* 2H-tungsten(IV) selenide, (0001) in-plane biaxial strain of -0.75%: PBE+D3(BJ) frequency of the lowest Γ-point optical mode (negative values denote imaginary frequencies) 27.40 cm^-1
* NbNaS2 [P63/mmc], (10-10) in-plane biaxial strain of -2.4%: PET-MAD-S 1.6 (machine-learned potential) frequency of the lowest Γ-point optical mode (negative values denote imaginary frequencies) 60.59 cm^-1
* Co7Cu [P4/mmm]: PET-OMat-S (machine-learned potential) frequency of the lowest Γ-point optical mode (negative values denote imaginary frequencies) 147.4 cm^-1
* CuTi [P63/mmc]: DFT (PBEsol) frequency of the lowest Γ-point optical mode (negative values denote imaginary frequencies) 122.9 cm^-1
* Cu3Ni2 [C2/m]: EAM (force field) frequency of the lowest Γ-point optical mode (negative values denote imaginary frequencies) 130.0 cm^-1
* HfGeSiO6 [P2]: MACE-MPA-0 (machine-learned potential) frequency of the lowest Γ-point optical mode (negative values denote imaginary frequencies) -73.70 cm^-1
* GaAuGeSe4 [I-4]: DFT (PBE) frequency of the lowest Γ-point optical mode (negative values denote imaginary frequencies) 32.05 cm^-1
* MgCuPCl [P4/mmm]: PET-OMat-S (machine-learned potential) frequency of the lowest Γ-point optical mode (negative values denote imaginary frequencies) 64.13 cm^-1